Relaxed structures from a DFT study of interstitial O near the interface of amorphous Al2O3 on amorphous In3GaZn2O8

They can include metastable forms and reference structures, such as a clean host or a free molecule. Learned potentials proposed many of the starting structures, and made any amorphous part.

A periodic cell (Al52Ga10In30O159Zn20), relaxed in r2SCAN:
271
Lattice="11 0 0 0 11 0 0 0 26.1985" pbc="T T T"
O 7.52 9.47 0.25
O 0.333 10.083 0.202
In 8.228 3.511 0.384
In 2.54 3.733 0.625
O 5.534 7.137 0.626
Zn 6.9 0.226 0.821
Zn 3.574 0.356 0.766
Ga 5.714 5.238 1.037
O 9.257 5.168 0.968
O 5.944 3.162 1.131
In 3.456 7.448 1.085
In 9.371 9.11 1.099
O 1.304 7.74 1.151
O 3.837 5.204 1.411
In 0.106 6.023 1.421
Zn 0.037 2.423 1.625
O 9.168 2.253 1.711
O 3.261 9.688 1.714
O 3.279 2.042 1.913
Zn 1.323 9.718 1.95
O 1.035 3.98 2.269
O 9.43 7.485 2.416
O 5.859 0.127 2.471
O 0.859 0.798 2.574
O 8.859 10.545 2.573
O 6.561 5.52 2.714
Zn 8.48 5.713 2.665
In 5.307 2.15 2.809
O 3.854 7.27 3.146
Zn 4.046 5.187 3.406
Ga 10.334 0.095 3.526
Ga 2.335 1.548 3.481
Zn 8.873 2.764 3.529
O 6.345 8.524 3.526
In 4.244 9.453 3.547
O 0.547 6.505 3.613
O 0.24 9.435 3.629
O 7.148 2.039 3.925
O 9.444 4.527 4.024
Ga 10.169 7.719 4.131
In 7.315 10.84 4.145
O 4.695 3.56 4.225
O 3.569 0.397 4.27
In 0.642 4.432 4.322
Zn 2.268 7.134 4.301
O 10.007 1.511 4.606
In 6.451 6.702 4.563
O 2.629 5.302 4.838
O 5.971 9.321 4.8
O 1.762 2.581 4.892
O 8.542 7.102 5.054
O 2.937 8.72 5.216
Zn 1.169 9.49 5.378
O 8.858 10.17 5.559
In 6.331 2.868 5.675
O 6.876 4.95 5.728
O 10.845 8.095 5.9
Zn 4.364 0.51 6.03
O 6.443 0.632 6.056
In 8.992 4.981 6.098
In 3.148 3.902 6.196
O 5.165 6.889 6.227
O 0.131 4.842 6.324
In 9.168 1.044 6.499
Zn 1.206 1.586 6.538
O 4.503 2.38 6.621
O 8.181 2.971 6.78
In 8.874 8.409 6.848
O 1.215 10.654 6.863
Zn 0.402 6.574 7.079
In 3.932 8.261 7.086
Zn 5.868 5.485 7.347
O 10.644 1.947 7.544
O 4.345 10.3 7.576
O 2.126 2.86 7.741
O 9.385 6.432 7.68
O 1.808 7.762 7.858
O 7.174 8.744 7.999
In 6.452 10.772 8.024
O 4.179 4.724 8.087
Ga 0.95 9.467 8.214
O 8.379 0.55 8.409
In 3.997 2.55 8.709
O 10.193 9.157 8.789
O 5.957 1.728 8.928
In 7.796 2.775 8.872
O 6.841 4.83 8.934
In 0.392 3.027 9.107
O 4.389 8.029 9.211
Zn 8.655 5.6 9.271
O 9.46 3.853 9.719
Zn 2.301 7.493 9.796
O 1.823 9.649 9.841
In 6.574 8.168 9.928
In 3.957 10.1 9.851
O 3.261 1.064 9.979
In 4.831 5.202 10.064
In 9.294 0.076 10.19
O 6.072 10.212 10.198
Ga 10.172 8.052 10.334
O 10.868 1.359 10.411
O 1.844 3.752 10.398
O 8.516 7.205 10.422
O 0.544 6.903 10.61
Zn 1.51 0.441 10.663
O 4.629 3.248 10.73
Zn 5.963 1.634 10.927
O 7.964 1.666 10.887
O 3.215 6.317 11.055
O 6.025 6.495 11.164
O 9.87 9.511 11.521
Ga 3 2.771 11.58
In 9.251 2.943 11.861
In 1.431 5.324 11.852
O 3.733 9.531 11.999
Zn 7.885 6.378 12.148
O 2.115 1.304 12.322
In 4.495 7.48 12.302
O 10.853 4.008 12.435
O 7.963 4.523 12.602
O 5.306 1.234 12.685
O 6.255 8.58 12.667
Zn 5.518 10.351 12.774
O 2.901 4.102 12.856
O 10.017 1.391 13.298
Ga 9.921 8.96 13.299
O 8.703 7.56 13.501
Ga 0.838 1.441 13.598
In 2.458 9.469 13.637
O 0.624 8.38 13.731
O 0.908 5.667 14.029
O 3.399 7.531 14.004
Ga 5.887 2.047 14.202
O 5.677 3.894 14.239
Al 10.96 4.223 14.163
Al 7.523 4.208 14.282
Zn 3.846 4.492 14.375
O 7.698 2.407 14.466
In 7.131 8.517 14.575
O 1.314 10.95 14.569
O 0.928 2.877 14.741
O 6.339 10.461 14.665
O 9.398 9.918 14.818
O 9.443 4.487 15.046
Al 0.745 7.096 14.953
In 9.141 1.072 15.211
O 7.273 5.699 15.35
O 3.061 9.391 15.716
O 5.235 1.575 15.926
O 4.039 5.773 15.902
O 10.201 7.255 15.862
Al 3.634 7.642 15.85
O 5.612 7.686 15.931
Al 8.962 5.973 15.952
O 1.915 6.898 16.226
Al 6.134 0.065 16.285
O 2.996 3.531 16.285
Al 9.754 8.96 16.311
Al 1.813 10.528 16.264
Al 5.76 5.858 16.384
Al 1.219 2.646 16.503
O 8.068 8.464 16.622
O 10.381 2.061 16.695
Al 2.362 5.2 16.689
O 7.818 0.394 16.788
O 2.05 1.145 16.877
O 0.274 9.728 16.934
Al 4.527 2.873 16.951
O 0.631 4.325 17.031
O 5.721 4.186 17.217
Al 9.764 3.59 17.379
O 5.482 9.854 17.39
O 8.873 5.173 17.535
Al 6.521 8.283 17.483
O 8.025 2.892 17.816
O 3.844 7.76 17.861
O 6.6 6.419 17.96
Al 7.248 4.463 18.109
O 2.574 10.265 18.218
Al 7.897 1.237 18.338
Al 4.071 9.415 18.341
O 2.529 5.314 18.445
O 4.188 2.043 18.451
Al 2.524 1.145 18.709
Al 0.815 9.635 18.673
O 1.411 2.589 18.8
Al 2.686 6.977 18.941
Al 1.083 4.389 19.076
O 6.448 0.626 19.164
O 10.177 3.51 19.178
O 1.304 8.016 19.16
O 6.799 8.567 19.241
O 10.127 9.113 19.272
O 9.304 0.901 19.365
O 0.015 5.773 19.446
Al 10.863 1.869 19.529
O 0.765 0.225 19.558
Al 7.184 6.835 19.686
O 7.471 4.761 19.866
Al 9.407 5.059 19.95
Al 10.637 7.459 19.908
Al 5.05 1.572 19.962
O 8.894 6.832 20.033
O 4.502 9.388 20.136
Al 6.349 10.022 20.282
Al 9.448 10.372 20.263
O 3.323 0.91 20.401
O 3.398 6.807 20.544
O 1.805 4.333 20.895
O 5.9 6.422 20.864
O 5.881 2.862 20.961
O 7.939 10.234 21.07
O 0.404 1.924 21.272
Al 6.102 4.667 21.308
Al 4.791 7.795 21.29
O 5.535 0.392 21.383
Al 0.92 0.211 21.464
O 2.046 9.845 21.547
Al 3.761 10.51 21.479
O 9.796 4.659 21.637
Al 2.908 5.52 21.635
O 0.117 7.451 21.624
O 10.378 10.422 21.74
O 6.129 8.811 21.97
Al 1.338 3.116 22.084
O 4.329 4.598 22.196
Al 6.464 1.701 22.292
Al 1.665 8.172 22.39
Al 0.076 5.775 22.532
O 3.589 8.283 22.583
O 8.131 2.28 22.676
Al 7.52 9.585 22.655
O 7.147 4.859 22.822
O 1.855 6.321 22.803
O 2.734 2.426 22.989
Al 8.769 4.065 22.954
O 0.607 4.061 23.333
O 3.946 10.922 23.297
O 0.982 0.435 23.433
Al 10.408 10.004 23.434
Al 4.108 3.418 23.503
O 8.937 8.903 23.473
O 6.994 0.085 23.574
O 5.55 2.397 23.68
O 9.813 5.906 23.798
Al 2.618 0.878 23.874
O 0.705 8.817 23.861
O 4.954 6.419 24.091
Al 6.509 5.755 24.234
Al 4.093 7.891 24.209
Al 8.486 1.479 24.252
Al 9.201 7.388 24.432
Al 5.373 10.781 24.351
O 9.794 0.323 24.567
O 9.295 3.36 24.584
O 7.504 7.11 24.847
O 5.334 9.079 24.823
Al 0.016 3.88 24.962
O 3.97 3.385 25.286
O 2.765 8.04 25.34
Al 0.492 0.624 25.356
O 2.313 0.658 25.554
Al 5.644 2.568 25.583
O 6.558 4.591 25.569
Al 0.969 8.419 25.625
O 7.42 1.773 25.651
O 5.15 0.746 25.829
O 10.209 7.796 25.812
Al 6.498 8.199 25.841
O 0.407 2.35 25.858
O 1.001 4.964 25.959

A periodic cell (Al52Ga10In30O159Zn20), relaxed in r2SCAN:
271
Lattice="11 0 0 0 11 0 0 0 26.1985" pbc="T T T"
O 7.783 9.746 0.05
O 0.328 10.071 0.186
In 8.255 3.519 0.292
O 5.434 7.057 0.56
Zn 3.599 0.272 0.731
In 2.505 3.648 0.667
Zn 7.513 0.436 1.111
Ga 5.674 5.076 1.109
O 9.246 5.088 1.076
In 3.351 7.391 1.131
In 9.441 9.069 1.071
O 5.901 3.113 1.155
O 1.255 7.735 1.167
O 3.79 5.154 1.44
In 0.073 5.995 1.421
O 6.128 8.079 1.44
O 9.005 2.084 1.633
Zn 10.93 2.277 1.644
O 3.236 9.644 1.731
O 3.251 1.962 1.906
Zn 1.305 9.761 1.962
O 0.957 3.825 2.278
O 5.982 0.065 2.397
O 9.437 7.445 2.387
O 0.805 0.713 2.636
O 8.846 10.486 2.579
Zn 8.404 5.711 2.703
In 5.278 2.005 2.804
O 6.474 5.563 2.765
O 3.923 7.213 3.156
Zn 4.097 5.134 3.435
Ga 2.315 1.483 3.472
Zn 8.822 2.717 3.474
In 4.339 9.405 3.485
O 0.57 6.441 3.594
O 0.217 9.364 3.634
Ga 10.261 10.99 3.67
O 7.133 1.957 3.936
O 9.401 4.472 3.999
Ga 10.195 7.667 4.099
O 3.659 0.38 4.204
O 4.685 3.468 4.196
In 7.241 10.676 4.183
In 0.618 4.356 4.306
Zn 2.309 7.077 4.304
O 6.106 8.93 4.392
O 10.003 1.538 4.583
In 6.385 6.867 4.561
O 2.623 5.235 4.82
O 1.773 2.511 4.9
O 8.524 7.119 4.987
O 2.951 8.702 5.174
Zn 1.181 9.423 5.37
O 8.951 10.183 5.481
In 6.305 2.884 5.612
O 6.84 4.99 5.672
O 10.848 8.036 5.883
Zn 4.353 0.472 6.012
O 6.418 0.502 6.018
In 8.946 4.976 6.051
In 3.141 3.84 6.183
O 5.086 6.851 6.235
O 0.092 4.805 6.291
In 9.131 1.075 6.463
Zn 1.182 1.544 6.542
O 4.525 2.338 6.616
O 8.116 2.967 6.76
In 8.9 8.396 6.815
O 1.189 10.614 6.839
Zn 0.391 6.521 7.067
In 3.892 8.249 7.08
Zn 5.846 5.454 7.314
O 10.616 1.952 7.522
O 9.361 6.408 7.641
O 4.312 10.283 7.575
O 2.12 2.81 7.737
O 1.786 7.735 7.847
O 7.171 8.717 7.92
In 6.435 10.745 8.015
O 4.167 4.678 8.077
Ga 0.936 9.445 8.208
O 8.366 0.534 8.372
In 3.995 2.521 8.703
O 10.176 9.136 8.766
O 5.95 1.698 8.933
In 7.772 2.769 8.859
O 6.825 4.824 8.914
In 0.38 3.009 9.098
Zn 8.647 5.584 9.245
O 4.377 8.005 9.194
O 9.444 3.838 9.703
Zn 2.282 7.484 9.79
In 6.564 8.12 9.847
O 1.817 9.629 9.828
In 3.96 10.077 9.849
O 3.269 1.039 9.979
In 4.811 5.197 10.046
In 9.279 0.073 10.164
O 6.086 10.156 10.158
Ga 10.154 8.046 10.325
O 10.871 1.331 10.379
O 1.831 3.75 10.385
O 8.501 7.192 10.391
O 0.523 6.893 10.594
Zn 1.516 0.428 10.655
O 4.619 3.243 10.724
Zn 5.952 1.643 10.931
O 7.957 1.662 10.871
O 3.201 6.315 11.048
O 6.009 6.498 11.14
O 9.856 9.509 11.502
Ga 2.987 2.782 11.577
In 1.416 5.324 11.841
In 9.225 2.951 11.86
O 3.733 9.534 11.991
Zn 7.862 6.4 12.138
O 2.104 1.313 12.31
In 4.487 7.478 12.295
O 10.842 4.004 12.421
O 7.943 4.538 12.585
O 5.312 1.226 12.685
O 6.237 8.566 12.699
Zn 5.517 10.342 12.795
O 2.894 4.113 12.851
O 10.01 1.397 13.288
Ga 9.915 8.973 13.289
O 8.699 7.573 13.487
Ga 0.83 1.454 13.59
In 2.457 9.479 13.633
O 0.62 8.396 13.717
O 0.892 5.682 14.007
O 3.392 7.541 14
Al 10.947 4.236 14.149
Ga 5.888 2.058 14.197
O 5.671 3.904 14.233
Al 7.518 4.229 14.273
Zn 3.839 4.504 14.376
O 7.699 2.425 14.45
In 7.133 8.521 14.586
O 1.319 10.967 14.562
O 0.919 2.892 14.731
O 6.349 10.475 14.672
O 9.399 9.931 14.812
Al 0.742 7.109 14.938
O 9.427 4.512 15.014
In 9.137 1.088 15.206
O 7.264 5.724 15.341
O 3.062 9.408 15.71
O 10.198 7.272 15.849
Al 3.631 7.658 15.848
O 5.237 1.593 15.923
O 4.039 5.791 15.902
Al 8.959 5.987 15.94
O 5.608 7.707 15.943
O 1.91 6.912 16.214
Al 6.137 0.085 16.289
O 2.995 3.552 16.276
Al 9.758 8.976 16.307
Al 1.817 10.548 16.258
Al 5.758 5.88 16.39
Al 1.21 2.667 16.494
O 8.07 8.485 16.625
O 10.371 2.088 16.687
Al 2.358 5.219 16.692
O 7.821 0.421 16.79
O 2.041 1.168 16.874
Al 4.53 2.897 16.944
O 0.278 9.748 16.927
O 0.629 4.345 17.026
O 5.725 4.208 17.218
Al 9.763 3.609 17.396
O 5.485 9.876 17.397
O 8.871 5.191 17.522
Al 6.524 8.303 17.491
O 8.023 2.919 17.835
O 3.84 7.783 17.867
O 6.601 6.441 17.967
Al 7.247 4.492 18.122
O 2.58 10.29 18.213
Al 7.905 1.261 18.341
Al 4.074 9.437 18.347
O 4.187 2.068 18.442
O 2.528 5.337 18.448
Al 2.522 1.169 18.706
Al 0.818 9.66 18.667
O 1.413 2.613 18.802
Al 2.685 6.999 18.946
Al 1.087 4.409 19.09
O 1.303 8.038 19.149
O 6.451 0.659 19.163
O 10.181 3.533 19.188
O 6.799 8.592 19.248
O 10.129 9.136 19.26
O 9.313 0.924 19.367
Al 10.872 1.892 19.545
O 0.016 5.794 19.455
O 0.778 0.247 19.558
Al 7.188 6.858 19.697
O 7.475 4.806 19.879
Al 10.642 7.484 19.908
Al 5.052 1.617 19.956
Al 9.409 5.082 19.969
O 8.901 6.861 20.043
O 4.509 9.425 20.145
Al 6.355 10.06 20.279
Al 9.459 10.392 20.258
O 3.328 0.948 20.4
O 3.384 6.846 20.557
O 1.813 4.352 20.904
O 5.897 6.466 20.88
O 5.869 2.929 20.953
O 7.948 10.249 21.066
O 0.424 1.943 21.279
Al 4.781 7.832 21.306
O 5.551 0.45 21.383
Al 6.092 4.726 21.359
Al 0.945 0.228 21.473
O 2.079 9.856 21.547
Al 3.778 10.561 21.478
O 9.799 4.664 21.644
Al 2.9 5.551 21.649
O 0.131 7.482 21.62
O 10.4 10.434 21.726
O 6.116 8.852 21.985
Al 1.349 3.137 22.102
O 4.327 4.65 22.222
Al 6.442 1.79 22.278
Al 1.69 8.186 22.398
Al 0.062 5.804 22.532
O 3.606 8.26 22.636
Al 7.526 9.594 22.644
O 8.111 2.322 22.71
O 1.838 6.335 22.817
O 7.133 4.927 22.886
O 2.75 2.462 23.016
Al 8.772 4.138 23.002
O 0.616 4.086 23.349
O 3.97 10.928 23.29
O 1.02 0.46 23.416
O 8.943 8.9 23.44
Al 10.411 9.989 23.408
Al 4.107 3.48 23.545
O 7.017 0.092 23.579
O 5.543 2.447 23.682
O 9.744 5.947 23.743
Al 2.655 0.899 23.889
O 0.724 8.84 23.859
Al 8.383 1.346 24.205
O 4.928 6.395 24.201
Al 6.519 5.826 24.337
Al 4.127 7.904 24.271
Al 9.176 7.413 24.433
Al 5.389 10.792 24.372
O 9.803 0.327 24.512
O 9.323 3.458 24.608
O 5.368 9.102 24.879
Al 0.046 3.847 24.976
O 7.498 7.204 24.962
Al 0.492 0.611 25.316
O 3.966 3.408 25.323
O 2.769 8.046 25.377
O 2.297 0.648 25.558
O 7.402 1.794 25.619
Al 5.608 2.501 25.603
Al 0.976 8.416 25.617
O 6.586 4.645 25.654
O 5.064 0.779 25.774
O 10.246 7.743 25.783
O 0.378 2.315 25.887
O 1 4.933 25.998
Al 6.625 8.447 25.963

A periodic cell (Al52Ga10In30O159Zn20), relaxed in r2SCAN:
271
Lattice="11 0 0 0 11 0 0 0 26.1985" pbc="T T T"
O 0.387 10.144 0.195
O 7.537 9.4 0.273
O 9.85 4.806 0.368
In 8.162 3.635 0.547
In 2.539 3.682 0.462
O 5.554 7.084 0.571
Zn 6.92 0.207 0.688
Zn 3.595 0.368 0.719
Ga 5.721 5.175 0.915
In 3.483 7.397 0.949
O 5.831 3.078 1.033
O 1.393 7.802 1.14
In 9.429 9.133 1.072
O 3.854 5.18 1.38
In 0.23 6.027 1.364
Zn 10.989 2.599 1.536
O 9.159 2.239 1.738
O 3.323 9.697 1.7
O 3.305 2.035 1.884
O 7.255 5.049 1.95
Zn 1.393 9.777 1.919
O 1.101 4.034 2.264
O 9.611 7.398 2.323
O 5.912 0.017 2.425
O 0.879 0.863 2.528
O 8.904 10.454 2.622
In 5.395 2.029 2.705
Zn 8.482 5.93 3.017
O 4.044 7.447 3.071
Zn 4.034 4.828 3.319
O 5.138 6.493 3.342
Ga 10.389 0.157 3.439
Ga 2.35 1.613 3.44
In 4.383 9.647 3.5
Zn 8.898 2.741 3.55
O 0.713 6.558 3.631
O 0.307 9.481 3.619
O 7.202 1.938 3.922
O 9.508 4.507 4.044
Ga 10.328 7.785 4.062
O 4.768 3.329 4.159
In 7.337 10.737 4.187
O 3.513 0.415 4.301
In 0.698 4.471 4.289
Zn 2.447 7.101 4.361
O 6.105 9.071 4.46
O 10.047 1.477 4.628
O 2.769 5.26 4.793
O 8.579 7.104 4.819
O 1.779 2.621 4.888
In 6.428 7.088 4.951
O 3.011 8.724 5.202
Zn 1.247 9.516 5.359
In 6.316 2.873 5.6
O 6.865 5.05 5.699
O 8.827 10.153 5.656
O 10.861 8.117 5.878
O 6.363 0.583 6.019
Zn 4.32 0.588 6.053
In 9.014 4.919 6.094
In 3.059 3.944 6.31
O 0.218 4.871 6.31
In 9.174 1.046 6.498
Zn 1.153 1.608 6.486
O 5.125 6.938 6.532
O 4.508 2.465 6.635
O 8.127 2.971 6.741
In 8.962 8.452 6.916
O 1.155 10.675 6.856
Zn 0.423 6.601 7.046
In 3.856 8.354 7.18
Zn 5.848 5.386 7.386
O 10.602 2.089 7.47
O 9.351 6.415 7.605
O 4.291 10.381 7.628
O 2.116 2.779 7.773
O 1.792 7.796 7.871
O 7.173 8.735 7.965
In 6.444 10.769 7.996
O 4.13 4.711 8.153
Ga 0.94 9.503 8.228
O 8.38 0.559 8.408
In 4.005 2.531 8.729
O 10.188 9.122 8.769
O 5.954 1.707 8.932
In 7.787 2.761 8.863
O 6.837 4.78 8.957
In 0.382 3.003 9.124
Zn 8.644 5.59 9.243
O 4.339 8.109 9.301
O 9.45 3.849 9.703
Zn 2.299 7.531 9.839
O 1.813 9.667 9.85
In 6.553 8.17 9.9
In 3.97 10.155 9.92
O 3.244 1.099 10.052
In 4.816 5.177 10.117
In 9.226 0.071 10.23
O 6.114 10.219 10.177
Ga 10.169 8.038 10.339
O 10.841 1.315 10.355
O 1.85 3.722 10.398
O 8.51 7.195 10.38
O 0.544 6.895 10.599
Zn 1.472 0.419 10.698
O 4.643 3.228 10.752
Zn 5.964 1.641 10.947
O 7.948 1.673 10.897
O 3.209 6.311 11.073
O 6.018 6.509 11.143
O 9.858 9.501 11.51
Ga 2.998 2.713 11.581
In 1.443 5.295 11.844
In 9.223 2.954 11.872
O 3.73 9.55 12.027
Zn 7.872 6.382 12.123
O 2.08 1.266 12.345
In 4.489 7.493 12.303
O 10.853 3.989 12.409
O 7.922 4.522 12.559
O 5.288 1.227 12.697
O 6.25 8.581 12.663
O 2.902 4.057 12.847
Zn 5.512 10.349 12.826
O 9.995 1.374 13.283
Ga 9.916 8.952 13.297
O 8.695 7.555 13.469
Ga 0.809 1.416 13.62
O 0.62 8.367 13.704
In 2.446 9.473 13.658
O 0.913 5.654 13.998
O 3.387 7.527 14
Al 10.959 4.215 14.139
Ga 5.877 2.054 14.208
O 5.669 3.896 14.226
Al 7.518 4.213 14.254
O 7.693 2.408 14.439
Zn 3.826 4.467 14.378
In 7.127 8.49 14.572
O 1.282 10.932 14.598
O 0.918 2.869 14.73
O 6.347 10.443 14.672
O 9.396 9.908 14.811
Al 0.744 7.081 14.928
O 9.421 4.503 14.956
In 9.122 1.066 15.209
O 7.263 5.702 15.319
O 3.046 9.377 15.721
O 10.194 7.244 15.826
O 5.232 1.561 15.924
O 4.027 5.753 15.895
Al 8.959 5.955 15.915
Al 3.622 7.621 15.85
O 5.603 7.665 15.917
O 1.9 6.875 16.211
Al 6.132 0.051 16.292
O 2.989 3.513 16.28
Al 9.752 8.944 16.302
Al 1.8 10.509 16.294
Al 5.753 5.833 16.368
Al 1.208 2.634 16.495
O 8.065 8.445 16.604
O 10.372 2.056 16.677
Al 2.344 5.18 16.691
O 7.819 0.379 16.783
O 2.031 1.136 16.889
Al 4.517 2.853 16.959
O 0.619 4.308 17.016
O 0.257 9.707 16.952
O 5.724 4.161 17.199
Al 9.77 3.57 17.405
O 5.472 9.825 17.371
O 8.872 5.143 17.483
Al 6.516 8.257 17.466
O 8.031 2.866 17.81
O 3.829 7.736 17.837
O 6.607 6.389 17.936
Al 7.258 4.44 18.086
O 2.558 10.243 18.205
Al 7.897 1.215 18.341
Al 4.06 9.392 18.322
O 2.519 5.295 18.445
O 4.178 2.019 18.452
Al 2.509 1.13 18.725
Al 0.81 9.623 18.695
O 1.408 2.589 18.817
Al 2.686 6.959 18.937
O 6.445 0.584 19.139
Al 1.087 4.38 19.113
O 10.17 3.504 19.199
O 1.307 7.998 19.164
O 6.809 8.536 19.212
O 10.138 9.105 19.309
O 9.309 0.895 19.365
O 0.006 5.764 19.434
O 0.768 0.231 19.563
Al 10.862 1.868 19.553
Al 7.192 6.81 19.665
O 7.499 4.723 19.841
Al 10.642 7.444 19.924
Al 5.044 1.515 19.957
Al 9.415 5.055 19.977
O 8.895 6.818 20.035
O 4.503 9.335 20.099
Al 6.353 9.973 20.266
Al 9.455 10.376 20.282
O 3.32 0.851 20.39
O 3.419 6.775 20.522
O 5.902 6.362 20.811
O 5.907 2.786 20.939
O 1.767 4.349 20.931
O 7.937 10.222 21.055
Al 4.82 7.752 21.244
O 5.515 0.309 21.35
O 0.389 1.943 21.291
Al 6.104 4.602 21.255
Al 0.92 0.228 21.477
O 2.009 9.829 21.524
Al 3.747 10.426 21.475
Al 2.931 5.505 21.63
O 0.131 7.415 21.634
O 9.805 4.681 21.675
O 10.371 10.45 21.762
O 6.183 8.733 21.91
O 4.353 4.556 22.139
Al 1.294 3.137 22.153
Al 6.491 1.563 22.28
Al 1.663 8.182 22.378
O 3.634 8.349 22.51
O 8.155 2.154 22.607
Al 0.161 5.757 22.574
Al 7.533 9.552 22.64
O 7.174 4.798 22.74
Al 8.73 3.889 22.818
O 1.939 6.367 22.798
O 2.74 2.4 22.922
O 3.924 10.891 23.29
O 0.986 0.452 23.428
Al 4.137 3.355 23.421
O 0.65 4.118 23.406
O 6.935 0.017 23.515
O 8.961 8.92 23.497
Al 10.428 10.061 23.467
O 5.571 2.329 23.615
Al 2.625 0.887 23.85
O 0.718 8.845 23.849
O 10.069 5.96 23.957
O 5.021 6.442 23.98
Al 4.131 7.894 24.124
Al 6.548 5.704 24.151
Al 8.624 1.643 24.302
Al 5.365 10.739 24.314
O 9.292 3.356 24.433
Al 9.276 7.405 24.444
O 9.828 0.379 24.613
O 7.573 7.033 24.82
O 5.38 9.038 24.788
Al 10.849 4.29 25.059
O 3.998 3.346 25.187
O 2.808 8.088 25.264
Al 0.515 0.754 25.381
O 6.508 4.492 25.435
O 2.334 0.732 25.539
Al 5.69 2.562 25.492
Al 1.017 8.474 25.601
O 7.474 1.805 25.654
O 5.191 0.705 25.791
O 0.477 2.507 25.843
O 10.259 7.861 25.828
Al 6.542 8.138 25.787
O 1.29 5.159 25.89
